Formula & Space group & Case & Method & Remark & Result \\
\hline
K$_2$HfHF$_5$ & Amm2 & pressure: 16 GPa & hybrid DFT (HSE06) & doubtful: two programs disagree under PBEsol & longest F–neighbour distance in the first coordination sphere 2.457 angstrom \\
Ag2AsOF5 & Imm2 & -1% biaxial strain in the (001) plane & hybrid DFT (HSE06) & - & longest F–neighbour distance in the first coordination sphere 1.805 angstrom; perpendicular strain ε$_⊥$ along the (001) normal 1.025 % \\
AsOF & P21 & +1% biaxial strain in the (010) plane & rev-vdW-DF2 & - & longest F–neighbour distance in the first coordination sphere 1.823 angstrom; perpendicular strain ε$_⊥$ along the (010) normal -0.545 % \\